| Crystal | Symmetry | Functional | Remark | Mixing energy relative to MgTe and HgTe in the F-43m structure [meV/atom] |
|---|---|---|---|---|
| ordered Mg₀.₅Hg₀.₅Te | P-4m2 | HSE03 | doubtful: it includes the strain energy of another functional's geometry | 9.521 |